a dielectric-dependent hybrid with spin–orbit coupling run on junction between β-Al0.25In0.25Ga1.5O3 and β-Ga2O3, coherently strained to (001)-oriented β-Ga2O3 finished: conduction band offset ΔE_c (positive if lower in β-Al0.25In0.25Ga1.5O3) = -0.003 eV, calculated band gap E_g of β-Al0.25In0.25Ga1.5O3 = 5.036 eV, calculated band gap E_g of β-Ga2O3 = 5.041 eV
HSE06 with spin–orbit coupling run on junction between GaAs0.5Sb0.5 and In0.375Al0.625Sb, coherently strained to (001)-oriented InAs finished: conduction band offset ΔE_c (positive if lower in GaAs0.5Sb0.5) = 0.836 eV, valence band offset ΔE_v (positive if lower in In0.375Al0.625Sb) = 0.009 eV, calculated band gap E_g of GaAs0.5Sb0.5 = 0.299 eV, calculated band gap E_g of In0.375Al0.625Sb = 1.144 eV
a dielectric-dependent hybrid with spin–orbit coupling run on CaTiO3/YAlO3 on YAlO3(001) (remark: this method failed a lab check: barrier for electrons) finished: conduction band offset ΔE_c (positive if lower in CaTiO3) = 3.684 eV
a dielectric-dependent hybrid with spin–orbit coupling run on junction between SrZr0.75Ti0.25O3 and Ba0.5Pb0.5Zr0.5Ti0.5O3, coherently strained to (001)-oriented SrZr0.75Ti0.25O3 (remark: this method failed a lab check: barrier for electrons) finished: conduction band offset ΔE_c (positive if lower in SrZr0.75Ti0.25O3) = -0.447 eV
HSE06 with spin–orbit coupling run on GaAs0.625P0.375/In0.3125Al0.6875As0.0625P0.9375 on GaAs(001) finished: conduction band offset ΔE_c (positive if lower in GaAs0.625P0.375) = -0.190 eV, valence band offset ΔE_v (positive if lower in In0.3125Al0.6875As0.0625P0.9375) = 0.659 eV, calculated band gap E_g of GaAs0.625P0.375 = 1.605 eV, calculated band gap E_g of In0.3125Al0.6875As0.0625P0.9375 = 2.074 eV
HSE06 with spin–orbit coupling run on junction between GaSb and In0.125Al0.1875Ga0.6875Sb, coherently strained to (001)-oriented GaSb finished: conduction band offset ΔE_c (positive if lower in GaSb) = 0.093 eV, valence band offset ΔE_v (positive if lower in In0.125Al0.1875Ga0.6875Sb) = 0.035 eV, calculated band gap E_g of GaSb = 0.589 eV, calculated band gap E_g of In0.125Al0.1875Ga0.6875Sb = 0.717 eV
HSE06 with spin–orbit coupling run on junction between In0.8125Al0.1875As and In0.6875Al0.3125As, coherently strained to (001)-oriented InP finished: conduction band offset ΔE_c (positive if lower in In0.8125Al0.1875As) = 0.172 eV, valence band offset ΔE_v (positive if lower in In0.6875Al0.3125As) = 0.080 eV, calculated band gap E_g of In0.8125Al0.1875As = 0.751 eV, calculated band gap E_g of In0.6875Al0.3125As = 1.003 eV
HSE06 with spin–orbit coupling run on junction between In0.25Al0.375Ga0.375As and In0.125Al0.6875Ga0.1875As0.875P0.125, coherently strained to (001)-oriented GaP0.5Sb0.5 finished: conduction band offset ΔE_c (positive if lower in In0.25Al0.375Ga0.375As) = 0.203 eV, valence band offset ΔE_v (positive if lower in In0.125Al0.6875Ga0.1875As0.875P0.125) = 0.175 eV, calculated band gap E_g of In0.25Al0.375Ga0.375As = 1.433 eV, calculated band gap E_g of In0.125Al0.6875Ga0.1875As0.875P0.125 = 1.811 eV